DFT results

We ran r2SCAN meta-GGA on RbC2N7O6 (100) [P-1] (top layer a half layer of O, then O, from the bulk band edges) and found that its EA is 4.90 eV.
We ran r2SCAN meta-GGA on the (11-20) surface of Mg3RuPd2Sn3 [P-62m] (ending in 2 Sn over RuPd2 and, on the other side, ending in Sn over 2 Mg) and found that its mean E_surf is 1.07 J m-2 and its average of the principal surface stresses (mean of both faces, tension positive) is 1.6 N/m.
When a random alloy of Bi2O2Te0.375Se0.625 [I4/mmm] is calculated with r2SCAN meta-GGA, the volume is 19.4 Å3/atom.
We ran PBE0 on the La_Al–V_Al pair in alpha-Al2O3 [R-3c] (remark: La_Al–v_Al(-3) may not be converged; La_Al–v_Al can rearrange into a lower defect) and found that its E(-/3-) - E_VBM is 2.78 eV.
When ThP2O6F2 [P-3m1] is calculated with r2SCAN+rVV10, the formation energy from the elements is -3.10 eV/atom.
When the (101) surface of Ag2InAlSe4 [I-4] (ending in Se over In, from the bulk band edges) is calculated with HSE06 hybrid DFT, the EA is 4.63 eV.
When AgMoF6 (010) [P-1] (top layer F, then 2 F) is calculated with r2SCAN+U, the magnetic moment within the atomic spheres of the uppermost Mo atoms is 0.51 μ_B.
We ran r2SCAN meta-GGA on neutral V_O in Sr3(BO3)2 [R-3c] (O-rich growth conditions) and found that its formation energy E_f is 6.72 eV.
We ran r2SCAN with HSE06 band edges on Sn_In in Ba2InNbO6 [Fm-3m] (optimal growth conditions for forming the defect) and found that its formation energy at the VBM for charge state +1 is -3.46 eV and its formation energy at the VBM for charge state -1 is 5.75 eV.
When orthorhombic Sb2S3 (201) (top layer a half layer of S, then S (out of SbS), Sb (out of SbS), Sb and S, from the bulk band edges) is calculated with r2SCAN+rVV10, the IP is 5.90 eV.
When C4H5AgN4O3 [P2_1] is calculated with r2SCAN+rVV10, the exfoliation energy per unit area is 51.3 meV Å⁻², the exfoliation energy is 66 meV/atom, the interlayer binding energy without relaxation of the isolated layer is 65.1 meV Å⁻² and the work function difference ΔΦ between the two faces of the monolayer is 1.70 eV.
When Ru2Ge3 (110) [Pbcn] (top layer Ge, then Ge and Ge, from the bulk band edges) is calculated with HSE06 hybrid DFT, the EA is 3.60 eV.
We ran r2SCAN with HSE06 band edges on N_O in orthorhombic BaGeO3 (Wyckoff position 4a at (0.21, 0.29, 0.95), chemical potentials most favourable to the defect) and found that its energy of defect formation with the Fermi level at the gap centre is 2.46 eV.
We ran r2SCAN+rVV10 with HSE06 band edges on N_Se in InSbSe [Pm] (Wyckoff position 1a at (0.6, 0, 0.86), chemical potentials most favourable to the defect) and found that its energy of defect formation with the Fermi level at the gap centre is 2.34 eV.
We ran r2SCAN meta-GGA on a random alloy of Gd0.75Er0.25PdSi [Pmmn] and found that its average magnitude of the local Gd spin moment (atomic spheres, Er 4f moments excluded) is 7.07 μ_B.
We ran HSE06 hybrid DFT on Mg2HgCdS4 (001) [I-42m] (top layer a half layer of HgCd, then 2 S, from the bulk band edges) and found that its IP is 6.83 eV.
When BaYCuS3 (100) [Cmcm] (top layer BaYCuS3, then BaYCuS3, from the bulk band edges) is calculated with HSE06 hybrid DFT, the EA is 2.57 eV.
We ran r2SCAN meta-GGA on CeMg (211) [P4/mmm] (top layer CeMg, then CeMg) and found that its work function φ is 3.00 eV.
When the (110) surface of V5Ge3 [I4/mcm] (ending in 2 Ge over 2 V and, on the other side, ending in 2 V over Ge) is calculated with r2SCAN meta-GGA, the mean E_surf is 2.10 J m-2 and the average of the principal surface stresses (mean of both faces, tension positive) is 1.8 N/m.
When Y2MnCoSi2C (001) [Cm] (top layer YSi, then Co and, on the other side, top layer YSi, then Mn) is calculated with r2SCAN meta-GGA, the mean E_surf is 1.32 J m-2 and the average of the principal surface stresses (mean of both faces, tension positive) is 1.6 N/m.
When Cu_i in Si5O(PO4)6 [R-3] is calculated with r2SCAN with HSE06 band edges, the zero-phonon line for hole capture in charge state -1 is 5.11 eV, the structural relaxation energy after a defect of charge -1 captures a hole is 1.56 eV, the mean phonon energy of the q → q + 1 hole-capture transition with q = -1 is 74 meV, the lower bound on the electron–phonon coupling strength (Huang–Rhys S) for hole capture at defect charge -1 is 21.1, the classical barrier height Eb for nonradiative h⁺ capture at q = -1 is 2.02 eV and the luminescence band maximum for radiative capture of a hole by the defect with charge -1 is 3.55 eV.
We ran r2SCAN meta-GGA on a self-trapped hole (STH) in orthorhombic-I HfO2 and found that its self-trapping energy EST is 0.63 eV, its Et − Ev is 1.72 eV, its distortion energy E_dist is 1.09 eV and its hopping barrier is 0.07 eV.
We ran r2SCAN with HSE06 band edges on Cl_O in SrSnO3 [Imma] (Wyckoff position 8g (0.25, 0.04, 0.25), chemical potential limit giving the lowest defect formation energy) (remark: further charges may be stable; The perfect crystal gains by a distortion that a defect or a carrier set off in another calculation, so it is probably unstable at 0 K, and these numbers are for the undistorted form) and found that its energy of defect formation with the Fermi level at the gap centre is 1.60 eV.
We ran DD-RSH-CAM on N_S in HgCd2SeS2 [Cmc2_1] and found that its E(3+/2+) - E_VBM is 0.48 eV and its E_CBM - E(3+/2+) is 1.33 eV.
We ran r2SCAN meta-GGA on TmCo3B2 (11-20) [P6/mmm] (top layer a half layer of Co, then TmCoB2) (remark: 4f moments left out) and found that its magnetic moment within the atomic spheres of the uppermost Co atoms is 1.67 μ_B.
Experiment gives MgP2O6 (amorphous) a density of 2.43 g/cm³ (melt-quenched glass). We ran r2SCAN meta-GGA on MgP2O6 [C2/c] and found that its E_above_hull is 0.0 meV/atom, its cohesive energy Ec is 5.43 eV/atom and its crystal density is 2.98 g/cm3.
When B3 ZnO (100) (top layer a half layer of Zn, then O) is calculated with r2SCAN meta-GGA, the change in distance of the outermost Zn atoms from the slab midplane on relaxation is -0.65 Å.
When Ba2CuO3 [Immm] is calculated with r2SCAN meta-GGA, the closest Cu–O contact distance is 1.92 Å and the closest Ba–O contact distance is 2.69 Å.
When orthorhombic CaFeO3 (001) (top layer 2 O, then O) is calculated with r2SCAN meta-GGA, the surface formation energy is 1.05 J m-2.
We ran r2SCAN meta-GGA on the (110) facet of high-temperature clinoenstatite (MgSiO3) (top layer O, then Mg, from the bulk band edges) and found that its IP is 7.92 eV.
We ran r2SCAN+rVV10 on the (10-1) surface of Pb6S5 [C2/m] (ending in Pb6S5 over Pb6S5) and found that its work function φ is 3.62 eV.
We ran HSE06 hybrid DFT on La4O4Se2S (010) [Amm2] (top layer 2 Se (out of La4O4Se2S), then La4O4Se2 (out of La4O4Se2S) and La4O4Se2S, from the bulk band edges) and found that its EA is 3.56 eV.